DFT results

Within ωB97X-D3(BJ), gaseous Ir(Me-amd)2⁺ (singlet, cation of: bis(N,N'-dimethylacetamidinato)iridium) (remark: a ground state's spin is unsure) is found to have an E_ZPE of 7.261 eV.
hexagonal SnTaS2 in No. 194 (structure optimized with r2SCAN) was studied in HSE06 + Boltzmann transport with a constant mean free path (remark: not checked against measurements), where its [ρ(B) − ρ(0)]/ρ(0) (orbital, B ⊥ J, mean of three axes, Bλ = 100 T nm) equals 1.7 %, its [ρ(B) − ρ(0)]/ρ(0) (orbital, B ⊥ J, mean of three axes, Bλ = 1000 T nm) equals 22 %, its ordinary (orbital) longitudinal magnetoresistance averaged over three axes at a field–mean-free-path product of 100 T nm equals 0.71 % and its ordinary (orbital) longitudinal magnetoresistance averaged over three axes at a field–mean-free-path product of 1000 T nm equals 4.5 %.
the water-induced splitting of the Si–N linkage of Si(OH)3-NH2 (a molecular model of silicon nitride) in aqueous media (model with 6 extra explicit waters, reacting associatively in pure water) was studied in LC-ωPBE-D3(BJ)/SMD//B3LYP-D4 (remark: this method missed its lab check; the change with temperature is unreliable; ωB97M-V's Si-N barriers are far below those from measured etch rates), where its log₁₀(k_TST/s⁻¹) per bond (pure H₂O, 80 °C) equals 4.7 and its log₁₀(k_TST/s⁻¹) per bond (pure H₂O, 160 °C) equals 4.2.
Within ωB97M-V/SMD//B3LYP-D4, the reaction of HF2⁻ with Si(OSiH3)(GeH3)2-GeH3 in water, breaking the Si–Ge bond (cluster model of native-oxide-covered SiGe) (3 additional explicit water molecules, 1 M etchant, associative mechanism) (remark: this method missed its lab check) is found to have a ΔG of the reactant complex vs. separated reactants (25 °C) of 33.5 kJ/mol, a G(TS1) − ΣG(isolated reactants) at 25 °C (Si–F bond formation and 2 H transfers) of 47.5 kJ/mol, a ΔG for forming the first intermediate, an adduct, from the separate reactants at 25 °C of 40.4 kJ/mol, a ΔG(IM2) relative to isolated reactants (bond cleaved, new group on central atom, T = 25 °C) of 47.3 kJ/mol, a ΔG‡ of TS3 for Si–F formation with H transfer at 25 °C, measured from the separated reactants of 52.7 kJ/mol and a Gibbs free energy of intermediate 3 (bond cleaved, new group on the central atom) relative to the separated reactants at 25 °C of 48.8 kJ/mol.
Within r2SCAN+rVV10, the band of the Si-B stretch of BH2 bonded to Ge and Si (mixed with the skeletal bend at Ge bonded to B and two Si; motion of the slab's own bonds; one mode per cell) at the reacting site after the step BH3(g) → BH2* + H* (at the two atoms of one dimer (bare Si and bare Ge)) on Si(001)-(2×1):H surface (termination intact outside the sites involved) (in-plane cell area of 2.4 nm²) (remark: the product may have lower forms) is found to have an average length of the bonds undergoing the stretching vibration of 2.082 Å, a k_∥ (Cartesian, interatomic, along the bond) of 5.3 eV/Å² and a contrib. of named motion to band of 62 %.
orthorhombic MoCoB in No. 62 (r²SCAN meta-GGA geometry, axes labelled c, a, b from longest to shortest) was studied in PBEsol + Boltzmann transport with a constant mean free path (remark: not checked against measurements), where its [ρ(B) − ρ(0)]/ρ(0) (orbital, B ⊥ J, mean of three axes, Bλ = 100 T nm) equals 2.5 %, its [ρ(B) − ρ(0)]/ρ(0) (orbital, B ⊥ J, mean of three axes, Bλ = 1000 T nm) equals 75 %, its ordinary (orbital) longitudinal magnetoresistance averaged over three axes at a field–mean-free-path product of 100 T nm equals 0.80 % and its ordinary (orbital) longitudinal magnetoresistance averaged over three axes at a field–mean-free-path product of 1000 T nm equals 15 %.
The antimony–nitrogen complex (Sb_{Ge}–N_{Ge}) in Ge (at the measured lattice, charge 0, C3v symmetry, local vibrational mode: the only one, 2-fold degenerate) was studied in hybrid DFT (HSE06), where its harmonic frequency calculated in the 64-atom host supercell with one k-point equals 603 cm-1.
SiH2I2 adsorbed on a full inhibitor layer of butanethiol (bound by BuSH → C4H9S* + ½ H2; 6.1 per nm²) on bare Cu(111) surface (in-plane cell area 1.48 nm², pressure of the gas 10 Pa) was studied in transition-state theory on r2SCAN+rVV10 (remark: not checked against measurements; with estimated vibrations), where its log10 of the equilibrium fractional coverage by the intact molecule at 400 °C, ignoring reactions equals -11.7.
Within PBEsol ΔSCF on r2SCAN+rVV10 geometries, an N atom (in C6H18HfN3; bonded to 2 C and Hf) of the adsorbed product of the step Hf(NMe2)4 → Hf(NMe2)3* + NMe2* on pristine Ir(111) (surface concentration Γ = 0.98 nm⁻²) (remark: not checked against measurements; the product may have lower forms; the hole is probably overscreened in this small cell) is found to have a N 1s core-level shift relative to N bonded to 2 C and Hf in gas-phase Hf(NMe2)4 (adsorbate-free surface's work function added) of 0.64 eV.
An In atom (bonded to 5 O at 2.06 to 2.24 Å) in amorphous InGaZnO4 (a-InGaZnO4) (pristine, quenched model 5) was studied in r2SCAN with semicore states (remark: such values missed their lab check, which had only other elements; a learned potential made the glass), where its ¹¹⁵In quadrupolar coupling constant C_Q equals 348 MHz.
Within r2SCAN+rVV10, the etch step HCl(g) → Cl (on 3 W) + H (on 1 O) (HCl splitting its H-Cl bond, starting over W and O) on W(110), with half a layer of O in threefold hollows (2×1) (surface area of 1.13 nm² per cell) (remark: not checked against measurements) is found to have a reactant adsorption energy before reaction (negative means binding) of -0.35 eV and an energy of the product relative to the separated reactants of -1.26 eV.
the gas-phase reaction GeCl3(StBu) → GeCl3(SH) + Me2C=CH2 was studied in PBE0-D3(BJ), where its absolute wavenumber of the transition state's imaginary normal mode equals 578 cm-1, its transition-state C-H bond length (bond being broken) equals 1.167 Å, its transition-state S-C bond length (bond being broken) equals 3.083 Å and its S-H distance of the forming bond at the TS equals 2.145 Å.
The reaction [C2H3O2]* + MoCp2H2 → H* + [C2H3O2]MoH(C5H5)2* (MoCp2H2 = bis(cyclopentadienyl)dihydridomolybdenum) at a full inhibitor layer of acetic acid (bound by AcOH + OH* → C2H3O2* + H2O; 5.4 per nm²), less one molecule per cell, on a-Al2O3 with a surface OH coverage of 7.2 per nm² (A = 1.11 nm² per cell) was studied in ωB97M-V//r2SCAN+rVV10 (remark: not checked against measurements; from a constrained structure, not a true saddle; one patch of a glass that a learned potential made; the reference layer relaxed to a lower form; the slab has a lower form), where its saddle-point energy relative to the isolated reactants equals 1.18 eV and its E_a from the adsorbed state equals 2.11 eV.
A surface Co atom (bonded to H and 9 Co; level with the adsorbate-free surface's top heavy atom; one of 4 alike) beside reacted CoCp2 (split into C10H8Co (on Co) and 2 × H (on Co)) on bare Co(0001) (coverage 1.19 per nm²) was studied in RPBE ΔSCF on r2SCAN+rVV10 geometries (remark: its lab check passed, but had no case like this; other products may be lower; about the mean of a spin-split line), where its Co 2p3/2 chemical shift referenced to the substrate's own Co 2p3/2 line equals -0.13 eV.
Palladium replacing zinc in ZnO (μ_tot(q = 0) = 2 μB, μ_tot(q = -1) = 1 μB) was studied in HSE06 + one-dimensional multiphonon theory (remark: other routes probably dominate; such values missed their lab check badly, and real capture can be far faster), where its hole capture cross-section σ_p at 300 K via direct multiphonon emission, defect charge q = -1 before capture equals 5.6e-22 cm², its hole capture cross-section σ_p at 150 K via direct multiphonon emission, defect charge q = -1 before capture equals 2e-23 cm², its hole capture cross-section σ_p at 450 K via direct multiphonon emission, defect charge q = -1 before capture equals 7.1e-21 cm², its direct multiphonon hole capture coefficient at 300 K for the defect in charge state -1 equals 5e-15 cm³/s and its E_a of the hole-capture cross-section σ_p(T) around 300 K (initial charge state q = -1) equals 0.15 eV.
Within r2SCAN ΔSCF, Sn on Ga's site next to a vacancy of Ga in zinc-blende GaAs in F-43m (charge -2, atom: As with 2 Ga at 2.45 Å and 1 Sn at 2.59 Å, 2.1 Å from the defect) (remark: such values missed their lab check; one k-point can split like atoms by about 0.3 eV) is found to have a ΔE_B(As 3d) relative to the perfect crystal of -0.72 eV, an initial-state term of ΔE_B(As 3d) (defective minus perfect crystal) of -0.65 eV and a screening contribution to the As 3d binding-energy shift with respect to the pristine crystal of -0.07 eV.
An In atom (neighbours O at 2.11, 2.16, 2.20, 2.25, 2.25 and 2.26 Å; nearest metal Zn at 3.03 Å; 4.66 Å from the defect) at an O vacancy (charge +1; the missing O was bonded to 1 In, 1 Ga and 2 Zn; nearest metals Ga at 1.7 Å, Zn at 2.2 Å, In at 2.4 Å, Zn at 2.9 Å and Ga at 3.2 Å) in amorphous mixed oxide of indium, gallium and zinc in the atomic proportions 1:1:2 was studied in LAK on r2SCAN geometries (remark: a learned potential made the glass; this form is never the stable one in HSE06), where its local s spin magnetization inside the PAW sphere equals 0.001 electrons, its on-site p spin magnetisation within the PAW radius equals 0.002 electrons and its local d spin magnetization in the PAW sphere equals 0.001 electrons.
Within B3LYP-D4/C-PCM, the aqueous cleavage of the Si-O bond of Si(OPO(OH)2)(OSiH3)2-OSiH3 (a cluster model of SiO2) by HF2⁻ (3 additional explicit water molecules, 1 M etchant, associative mechanism) (remark: this method missed its lab check) is found to have a ΔG(lower → upper point) at T = 25 °C using the barrier-determining pair from ωB97M-V of 41.4 kJ/mol.
the aqueous conversion of [Sn(C2H8N2)(H2O)2]²⁺ (seesaw, singlet, ligand bound by 2 amine N) to [Sn(C2H9N2)(OH)(H2O)2]²⁺ (seesaw, singlet, ligand bound by 1 amine N, protonated at amine N) (balanced by liquid water; ligand, in any protonation state: ethylenediamine) was studied in ωB97M-V/SMD//B3LYP-D4 with 12 explicit outer waters and a learned potential's vibrations (remark: not checked against measurements; unsure by about 10 kJ/mol), where its standard-state Gibbs free energy change (25 °C) equals 2.0 kJ/mol.
One impact of a neutral 35 eV Ar atom on uncovered (-111) face of HfO2 in the monoclinic phase (incident along the normal, aimed at a point 0.1 Å from the middle of the widest gap between the top atoms, on a line that passes 0.30 Å from O 2.0 Å below the top and 1.78 Å from Hf 1.5 Å below the top, slab at 0 K, depths below the host's highest atom, negative above it) was studied in r2SCAN molecular dynamics (remark: one trajectory, not a mean), where its ΔE_pot at 200.7 fs equals 16.90 eV.
an O dangling bond (backed by two Al) with F in place of the O near the interface of amorphous Al2O3 on monolayer MoS2 (2.0 Å into the amorphous Al2O3 from interface 2) was studied in HISS (remark: one site in one model; shallow levels aren't counted), where its stable net charge for a Fermi energy anywhere between the band edges of the MoS2 monolayer equals 0.00 e.
the reaction RhCl(CO)2* + AlH3* → AlH3Cl* + Rh(CO)2* on Rh(111) was studied in harmonic transition-state theory on RPBE//rev-vdW-DF2, where its log10(k_f/s⁻¹) at 200 °C, per site at unit coverages equals 2.7, its log10(k_f/s⁻¹) at 300 °C, per site at unit coverages equals 4.2, its log10(k_f/s⁻¹) at 400 °C, per site at unit coverages equals 5.4 and its common logarithm of the rate constant of the back reaction in s⁻¹ per site, at 300 °C and unit coverages equals -4.7.
S substituting for Cu at the (211) twin boundary in θ-CuAl2 (1.36 solute atoms per nm²) was studied in RPBE (remark: not checked against measurements; may include another fault beside the boundary), where its segregation energy at the most favorable site relative to the corresponding bulk CuAl2 site, negative if segregating equals -0.69 eV.
Interstitial Cl in Ni3Al in Pm-3m (most stable site, Cl taken from Cl2 gas) was studied in PBEsol on rescaled r2SCAN geometries (remark: not checked against measurements; run without spin, though r2SCAN would give the crystal moments; the small cell strains the interstitial, raising its energy), where its solution energy without ZPE correction equals 3.56 eV and its ΔE_sol (with r2SCAN ZPE correction) equals 3.62 eV.
Within r2SCAN+rVV10, a shorted capacitor of monoclinic (P21/c) ZrO2 (001) between Si-ended CoSi2(001) electrodes (8 cation planes thick, clamped to the polar phase's lattice, twofold axis a along the polar phase's long axis, fluorite-type CoSi2 strained to fit the film, abrupt single-domain model, at the wider of its two interfaces) (remark: not checked against measurements; the film reconstructed here) is found to have an interfacial separation (outermost film cations to first electrode plane) of 2.62 Å, a rumpling of the electrode's first atomic plane of 0.13 Å, a Bader charge per unit area of the electrode half nearer the interface of 2.73 e/nm², a mean O Bader charge (outermost O sites of the film) of -1.50 e and a z(outermost O) − z(outermost cations) in the film (z pointing outward) of 0.99 Å.
Within ωB97M-V//ωB97X-D3(BJ), the WBr2⁺ + Br + 2e⁻ channel in electron ionization of gaseous WBr3 (remark: not checked against measurements) is found to have a thermochemical threshold at 0 K of 11.66 eV.
Within DFT (r2SCAN), rhenium replacing germanium in tetragonal ordered Ge0.25Si0.75 in No. 115 (alloy with an ordered atomic arrangement) (remark: may be far off, from a poor partition) is found to have a net atomic charge of Re from Bader analysis, defect charge state 0 of -1.10 e and a net atomic charge of Re from Bader analysis, defect charge state -1 of -1.32 e.
Within BEEF-vdW on rev-vdW-DF2 geometries, an ordered monolayer of the carboxylic acid C11H5F17O2 (R-COOH → RCOO* + H*, R = 1H,1H,2H,2H-perfluorodecyl, H* on a surface anion) on bare anatase TiO2(101) (2.58 molecules per nm², 1 per cell) (remark: not checked against measurements) is found to have a reaction energy per molecule relative to the uncoated surface and gas-phase molecules (negative = favorable) of -1.75 eV.
Within harmonic transition-state theory on RPBE//rev-vdW-DF2, the reaction Ni(CO)4* → Ni(CO)3* + CO* on Ni/Si-terminated NiSi(111) precovered with 2.6 H per nm² (in-plane cell area 1.16 nm²) (remark: an adsorbed state may be short-lived; only an estimate, as no saddle converged; may be too fast, as any rise to the separated fragments isn't counted; the reactant is unbound in this method, so this means little) is found to have a log10 k_fwd (s⁻¹) at 200 °C of 12.0, a log10 k_fwd (s⁻¹) at 300 °C of 12.1 and a log10 k_fwd (s⁻¹) at 400 °C of 12.1.
An O atom (neighbours Zn at 1.98 Å (which has 4 O), In at 2.05 Å (4 O), Zn at 2.10 Å (4 O), In at 2.12 Å (6 O)) in amorphous In-Ga-Zn oxide (In:Ga:Zn = 2:1:2) (defect-free, quenched sample 2, 1 eV broadening, energy scale calibrated to ZnO's measured peak) was studied in r2SCAN with a full core hole (remark: not checked against measurements; a learned potential made the glass), where its O K-edge absorption cross section at the 1st of 2 peaks equals 1.09 Mb and its O K-edge absorption cross section at the 2nd of 2 peaks equals 0.79 Mb.
EtSH adsorbed on α-cristobalite SiO2(101) with 4.9 F per nm² (molecular adsorbate, areal density 0.61 nm⁻²) was studied in r2SCAN+rVV10, where its shortest adsorbate-surface S(ads)···Si(surf) contact (non-bonded) equals 3.80 Å.
the NiCl2/Al(CH3CH(CH2)CH3)3 thermal ALD process for NiAl on Al/Ni-terminated NiAl(110) (doses: 10 Pa for 2 s then 100 Pa for 10 s, with 5 s purges) was studied in a mean-field microkinetic model on optB88-vdW//rev-vdW-DF2 (worse than guessing on published processes) (remark: this model missed its lab check; growth from the precursor alone may be false; self-limited growth, off the film's composition, with solid C favoured; the amount may depend on the film's assumed reach), where its net Al deposition per ALD cycle at 200 °C equals 19 atoms/nm² and its net Ni deposition per ALD cycle at 200 °C equals 12 atoms/nm².